Computed values

Within r²SCAN, Mg2PtAg (space group P4/mmm) is found to have an intrinsic resistivity at 300 K of 6 μΩ-cm.
Within PET-MAD-S 1.6 (machine-learned potential), SnGe (space group I212121) is found to have a V/N of 29 Å³/atom.
Within TM, Mo4C2SiGe (space group P-6m2) is found to have a V/N of 13 Å³/atom.
Cu2Sb (space group P4/nmm) was studied in r²SCAN, where its intrinsic resistivity at 300 K equals 9 μΩ-cm.